First-principles data

N12 run on tetragonal MgSr2NSb in P4/mmm (remark: doubtful: the cell and its end members may not have kept one structure) finished: energy of mixing from Sr3NSb and Mg3NSb in the Pm-3m structure = 20.11 meV/atom